Simulation summary

We ran DFT (LDA) on tetragonal Nb₅W₄Co (P4/mmm, No. 123) (remark: not the ground state; doubtful) and found that its density of states N(E) averaged over approximately EF ± 0.2 eV is 0.814 states/eV per atom.
When Co4InNi (P-6m2) is calculated with r²SCAN+rVV10, the density of states N(E) averaged over approximately EF ± 0.2 eV is 0.564 states/eV per atom, the near-EF spin polarization is -51.66 %, the arithmetic mean of the Voigt and Reuss shear moduli is 82.61 GPa, the E_Hill is 213.1 GPa, the C11 is 279.0 GPa and the C12 is 129.4 GPa.